Simulation summary

At the rVV10 level, Sc₄SeS₃Cl₄ (Fmm2, #42) shows a volume per atom of 23.6 Å³ per atom.

According to DD-PBE0, BeCd₃SeTe₃ (Cm, #8) (cell parameters taken from BeZn₃SeTe₃) has a calculated VBM–CBM gap of 1.86 eV.